Simulation summary

HSE06-D3(BJ)//r2SCAN+rVV10 with a CCSD(T) cluster correction gives the reaction O-SiH2(SiH3)* + NH3 → O-SiH2(NH2)* + SiH4 (co-reactant's ligand exchange; following O-H* + Si3H8 → O-SiH2(SiH3)* + SiH4; the grafted Si is bonded to one O of the surface) on α-cristobalite SiO2(101) surface with 4.9 single silanol groups/nm² (slab area 1.63 nm² per cell) (remark: not checked against measurements) an adsorption energy before reaction (negative if bound) of -0.75 eV, a reaction energy (from the separated reactants to the separated products) of -0.66 eV, a reaction energy (from the separated reactants to the adsorbed products, before desorption) of -0.93 eV and a desorption energy of the gaseous product of 0.27 eV.